When rhombohedral Be(PF6)F (R-3) is calculated with r2SCAN+rVV10, the density ρ is 2.48 g cm⁻³, the signed distance to the hull of all other phases (positive above) is 61 meV per atom and the cohesive energy is 4.51 eV per atom.
When monoclinic CuHfF2 (P2/c) (spin-unpolarized) is calculated with r²SCAN, the density ρ is 8.92 g cm⁻³, the cohesive energy is 5.55 eV per atom and the DOS at EF is 0.196 per eV per atom.
We ran r²SCAN on monoclinic TiNbSn2 (Pm) and found that its density ρ is 7.74 g cm⁻³, its signed distance to the hull of all other phases (positive above) is 18 meV per atom, its cohesive energy is 4.66 eV per atom and its DOS at EF is 0.31 per eV per atom.
Measurements on ZnAl2Se4 (chalcopyrite type, I-4) find a density of 4.37 g/cm³. When orthorhombic ZnAl2Se4 (zinc aluminum selenide) (Imma) is calculated with r²SCAN, the density ρ is 5.00 g cm⁻³, the signed distance to the hull of all other phases (positive above) is 208 meV per atom and the cohesive energy is 3.46 eV per atom.